Simulation summary

Formula, Space group, Method, Remark, Computed Eg [eV]
NaLi7Mg4Cd4Bi8, I-4m2, HSE06 hybrid DFT, without spin-orbit coupling, 0.3